{"formula": "Nb", "sg": "No. 229", "case": "free-standing 0.48 nm thick (111) film, number of atomic layers N = 5", "xc": "PBEsol on rescaled r2SCAN geometries", "Fermi-level DOS per atom [states/(eV atom)]": 0.970}
{"formula": "CoSi2", "sg": "No. 225", "case": "randomly placed Si vacancies, defect-to-lattice-site ratio 5.8:100, corresponding to 9% of the silicon positions", "xc": "PBEsol", "Fermi-level DOS per atom [states/(eV atom)]": 0.39}
{"formula": "TaN", "sg": "No. 187", "case": "randomly placed Si atoms on Ta sites, defect-to-lattice-site ratio 5.9:100, corresponding to 12% of the tantalum positions", "xc": "r2SCAN on PBEsol geometries", "Fermi-level DOS per atom [states/(eV atom)]": 0.13}
{"formula": "RhAl", "sg": "No. 221", "case": "free-standing 0.63 nm thick (110) film, 3 atomic planes, ordered array of 8 Cl adatoms per nm² on the upper surface", "xc": "PBEsol on rescaled r2SCAN geometries", "DOS(EF) normalised by the number of atoms in the conductor [states/(eV atom)]": 0.411}
{"formula": "Os", "sg": "No. 194", "case": "free-standing 0.73 nm diameter [0001] nanowire, 13 atoms in one repeat length", "xc": "r2SCAN", "remark": "magnetic here, unlike the bulk, perhaps spuriously; functionals differ widely on its moments; a lower magnetic state may have been missed", "Fermi-level DOS per atom [states/(eV atom)]": 0.641}
{"formula": "Ru65O35 in amorphous form", "case": "liquid-quenched", "xc": "LDA on PBEsol geometries", "remark": "not fully relaxed; a learned potential made the glass", "DOS(EF) [states/(eV atom)]": 0.78}
{"formula": "IrSi", "sg": "No. 62", "case": "randomly placed Ir vacancies, defect-to-lattice-site ratio 3.0:100, corresponding to 6% of the iridium positions", "xc": "r2SCAN on PBEsol geometries", "Fermi-level DOS per atom [states/(eV atom)]": 0.30}
{"formula": "WSi2", "sg": "No. 139", "case": "free-standing 0.45 nm thick (110) film, number of atomic layers N = 2", "xc": "RPBE on rescaled r2SCAN geometries", "Fermi-level DOS per atom [states/(eV atom)]": 0.928}
{"formula": "RuSi", "sg": "No. 221", "case": "free-standing 0.43 nm diameter [111] nanowire, 6 atoms/cell, cell formula Ru3Si3", "xc": "PBEsol on rescaled r2SCAN geometries", "Fermi-level DOS per atom [states/(eV atom)]": 0.869}
{"formula": "RuAl", "sg": "No. 221", "case": "free-standing 0.75 nm thick (100) film, 5-atomic-layer slab, Al termination on both surfaces, ordered H overlayer adsorbed on the upper one at a coverage of 5.6 atoms/nm²", "xc": "RPBE on rescaled r2SCAN geometries", "DOS(EF) normalised by the number of atoms in the conductor [states/(eV atom)]": 0.362}
{"formula": "Ru", "sg": "No. 194", "case": "free-standing 0.68 nm thick (11-20) film, number of atomic layers N = 5", "xc": "RPBE on rescaled r2SCAN geometries", "remark": "functionals differ widely on its moments", "Fermi-level DOS per atom [states/(eV atom)]": 1.53}
{"formula": "Mo", "sg": "No. 229", "case": "free-standing 1.27 nm diameter [110] nanowire, 36 atoms in one repeat length", "xc": "PBEsol + non-self-consistent spin-orbit coupling on rescaled r2SCAN geometries", "Fermi-level DOS per atom [states/(eV atom)]": 0.998}
{"formula": "W2N", "sg": "No. 141", "case": "randomly placed Si atoms on W sites, defect-to-lattice-site ratio 3.1:100, corresponding to 5% of the tungsten positions", "xc": "r2SCAN on PBEsol geometries", "remark": "many defects may have changed form on relaxing", "Fermi-level DOS per atom [states/(eV atom)]": 0.46}
{"formula": "TaC", "sg": "No. 225", "case": "randomly placed Ta vacancies, defect-to-lattice-site ratio 5.8:100, corresponding to 12% of the tantalum positions", "xc": "PBEsol", "remark": "some light atoms bonded to each other", "Fermi-level DOS per atom [states/(eV atom)]": 0.27}
{"formula": "Rh", "sg": "No. 225", "case": "free-standing 0.67 nm thick (110) film, number of atomic layers N = 5", "xc": "PBEsol + non-self-consistent spin-orbit coupling on rescaled r2SCAN geometries", "remark": "functionals differ widely on its moments", "Fermi-level DOS per atom [states/(eV atom)]": 2.04}
{"formula": "TiSi", "sg": "No. 62", "case": "randomly placed Si vacancies, defect-to-lattice-site ratio 3.1:100, corresponding to 6% of the silicon positions", "xc": "r2SCAN on PBEsol geometries", "Fermi-level DOS per atom [states/(eV atom)]": 0.52}